Simulation summary

[r2SCAN on r2SCAN+rVV10 geometries] bare C54-TiSi2(001), surface Ti atom (bonded to 6 Si, and to O and C of the adsorbate; 0.1 Å above the adsorbate-free surface's top heavy atom) beside intact adsorbed CO, coverage 0.64 per nm² (remark: the thin slab distorts; the surface is metastable, as it has a lower form): ground-state Bader charge of Ti = 1.44 e, Q_Bader of Ti (final state, incl. core-hole charge) = 1.04 e